Formula, Symmetry, Case, Functional, Remark, Result
"Sn-substituted Pca2₁ Hf0.5Zr0.5O2, 6.25% of cation sites", -, "zero stress, one Hf15Zr15Sn2O64 special quasirandom structure (SQS)", r²SCAN+rVV10, -, "Z*(Sn), mean 4.58 e; Z*(Hf), mean 5.23 e; Z*(Zr), mean 5.32 e; Z*(O), mean -2.62 e"
gaseous MoHF5, -, name: pentafluorohydridomolybdenum, binary-encounter-Bethe (BEB) theory on Hartree-Fock orbitals with an ωB97M-V threshold, not checked against measurements; Hartree-Fock's electronic state may differ from DFT's, total ionisation cross section σ_ion for 15 eV electrons 0.101 Å²; total ionisation cross section σ_ion for 20 eV electrons 0.577 Å²; total ionisation cross section σ_ion for 30 eV electrons 3.06 Å²; total ionisation cross section σ_ion for 50 eV electrons 6.00 Å²; total ionisation cross section σ_ion for 70 eV electrons 7.39 Å²; total ionisation cross section σ_ion for 100 eV electrons 8.17 Å²
"In-Ga-Zn oxide (amorphous, 5:1:3 metal atomic ratio)", -, "In atom (with a share of the trapped electrons; neighbours O at 2.13, 2.23, 2.29, 2.31 and 2.50 Å; nearest metal In at 2.98 Å; 1.99 Å from the defect) at an O vacancy (charge 0; the missing O was bonded to 2 In, 1 Ga and 1 Zn; nearest metals In at 1.6 Å, In at 2.0 Å, Zn at 2.5 Å, Ga at 2.8 Å and Zn at 3.6 Å)", HSE06 ΔSCF on r²SCAN geometries, not checked against measurements; a learned potential made the glass, ΔEB(In 3d) with respect to the pristine-film In average -0.15 eV
sapphire (alumina), -, "substitutional C impurity at the O site complexed with the H interstitial, charge -1, C1 symmetry, local vibrational mode: the 3rd highest of 4, an asymmetric Al-C-Al stretch", r2SCAN meta-GGA, -, fractional contribution of the defect's carbon atom to the kinetic energy of the mode 0.71; fractional contribution of the defect's hydrogen atom to the kinetic energy of the mode 0.13; fraction of the mode's kinetic energy on one Al atom 1.88 Å from the defect C atom 0.06; fraction of the mode's kinetic energy on one Al atom 1.89 Å from the defect H atom 0.03; angle between the c axis and the displacement of the defect C atom 50 °
cubic Sc2O3, Ia-3, "Al on Sc's site, in its lowest form at each charge", HSE06 hybrid DFT, the supercell may bias an open shell's anisotropy; not checked against measurements, "minimum dE_f/dε over defect orientations for biaxial tensile strain in the (001) plane, q = +1, EF at the VBM 48 meV/%; largest (most positive) strain derivative of the formation energy among defect orientations, (001) biaxial tension, charge state +1, Fermi level at the valence band maximum 105 meV/%; strain derivative of the defect formation energy for uniaxial stress along [110] (tensile strain positive), charge state +1, EF at the VBM, minimum over defect orientations 8 meV/%; maximum strain derivative of the defect formation energy over orientations, uniaxial tension along [110], charge state +1, Fermi level at the VBM 47 meV/%"
[Co(C5H7O2)(H2O)4]⁺ in aqueous solution, -, "octahedral, quartet, ligand bound by 2 carbonyl O; ligand, in any protonation state: acetylacetonate", B3LYP-D4/C-PCM with 12 explicit outer waters, -, mean bond length from Co to the ligand's carbonyl O 2.054 Å; Co–water bond distance (avg.) 2.160 angstrom; number of H-bonds donated by the solute to the outer waters 8; number of hydrogen bonds accepted from outer-sphere water molecules 4
6-atom Au cluster on the bare TiN(100) surface, -, "most stable cluster geometry obtained, surface reaction not included", RPBE, "the same calculation in r2SCAN+rVV10 missed its lab check; a larger cell may hold a lower, longer shape", "per-atom dissociation energy of the supported cluster into isolated adatoms -0.01 eV; detachment energy of one atom to an isolated adatom -0.52 eV; E_form per atom (vs. bulk metal) 0.40 eV; average binding energy per atom of the supported cluster, free-atom reference (positive = bound) 2.06 eV; fragmentation energy into adsorbed clusters of 4 and 2 atoms -0.18 eV; fragmentation energy into adsorbed clusters of 3 and 3 atoms 0.08 eV"
gas-phase reaction [Sc(OMe)3]2 → 2 Sc(OMe)3, -, -, CCSD(T)//PBE0-D3(BJ), not checked against measurements, dissociation enthalpy at 298 K 280.7 kJ mol⁻¹
reaction Ru(acac)3* → Ru(CH3C(O)CC(CH3)O)(acac)2* + H* on Al-terminated RuAl(100), -, acac: acetylacetonate, optB88-vdW//rev-vdW-DF2, the same calculation in rev-vdW-DF2 missed its lab check; a much lower path may exist, activation energy (Ea) relative to the adsorbed reactant state 2.04 eV; transition-state energy relative to the gas-phase reactant -1.81 eV
CHCHC(C(C)(CH))CHCHC adsorbed on Ru(10-11), -, -, rev-vdW-DF2, -, "d_min(C–Ru), adsorbate C to surface Ru 2.04 angstrom; longest C-C bond length in the adsorbate 1.48 angstrom; C–H bond length in the adsorbate 1.15 angstrom"
amorphous gallium-zinc oxide (1:2 Ga:Zn), -, "Zn atom (bonded to 4 O; 3.58 Å from the defect) at an O vacancy holding one H (charge -1; as H on metal; the missing O was bonded to 2 Ga and 1 Zn; nearest metals Zn at 1.6 Å, Ga at 1.8 Å, Zn at 3.0 Å, Ga at 3.2 Å and Zn at 3.3 Å)", r2SCAN meta-GGA, "such values missed their lab check; a learned potential made the glass; metals trap two of the electrons, and in HSE06 such forms are almost never as stable as charge +1", ⁶⁷Zn quadrupolar coupling constant C_Q 18.8 MHz; asymmetry parameter η of the electric field gradient tensor 0.56
pair of neutral Mg and Fe atoms in vacuum, -, "lowest-energy electronic solution found, vs. two non-interacting atoms", scalar-relativistic CCSD(T), "not checked against measurements; less sure, as one determinant describes the pair poorly", energy relative to the separated atoms at R = 1.2 Å 24.18 eV